Ge₃Si₅ (space group Pmm2), +2% isotropic strain within the (001) plane
functional: Tersoff (force field)
mean atomic volume: 21.4 Å³ per atom

Ti₂TaMoSi₄ (space group Pmm2)
functional: PBE
heat of formation: -0.36 eV/atom

SnMgO2 (space group P4/nmm)
functional: HSE06@PBE
calculated bandgap: 2.09 eV

LaBa3Ru2O9 (space group P63/mmc)
functional: PBE
heat of formation: -2.19 eV/atom